Calculated properties

Calculations on AgF6Ni2 (P4_2/mnm) with r2SCAN+U (remark: has imaginary modes) yield a maximum imaginary frequency in the phonon spectrum (given as negative) of -52 1/cm, a largest phonon frequency in the Brillouin zone of 525 1/cm and a highest zone-centre LO frequency of 523 1/cm.